| formula | space group | functional | result |
|---|---|---|---|
| AgC₃N₅O₅ | P2₁/c, #14 | DFT-r2SCAN | incompressibility 12 GPa |
| Cs2HgPu3O12 | C2/m | r2SCAN shifted to the HSE06 gap | refractive index at 589 nm at 20° to the c axis 2.30; n(589 nm) at 8° from the b axis 2.36; n (λ = 589 nm, E at 53° to a) 2.41 |
| half-Heusler NiSbZn | - | DFT-r2SCAN | reflectance dip wavelength 700 nm; R at the reflectance dip 33 % |
| BaSbTe2F | P4/nmm | r2SCAN+rVV10 shifted to the HSE06 gap | ordinary refractive index at 589 nm 0.98; n_c(589 nm) 3.34 |
| MnRuAs (manganese ruthenium arsenide) | P-62m, #189 | DFT-r2SCAN | per-atom electron population of the occupied As(4p) states 3.7; mean energy of the filled arsenic 4p states measured from the Fermi level -5.18 eV |
| K₃CeHo₂S₆ (potassium cerium holmium sulfide) | C2/m, #12 | r2SCAN+rVV10 | total magnetic moment without the Ho 4f contribution 1 μB per formula unit; magnetization μ_0M (Ho-4f moments not included) 0.037 T |
| In2TeO6 | Pnnm | DFT-r2SCAN | hydrostatic pressure coefficient of the energy gap 51.6 meV/GPa; calculated band-gap deformation potential dE_g/d ln V -5.58 eV; calculated V(∂E_g^dir/∂V) -5.58 eV; inverse volume compressibility 108 GPa |
| Sr2CeS4 | Pbam | r2SCAN+rVV10 shifted to the HSE06 gap | calculated excess of the optical onset over the energy gap 0.20 eV; threshold energy for direct absorption of 10 per micrometer 2.90 eV; absorption coefficient at 589 nm from direct transitions 0.00 per μm; maximum theoretical PV efficiency for a 0.5-micrometer-thick absorber (direct absorption only) 12.0 % |